Computed values

[MS2] barium manganese antimonide (BaMnSb) (space group #129) (remark: not the ground state; doubtful: it includes the strain energy of another functional's geometry): formation energy per atom = -0.47 eV atom⁻¹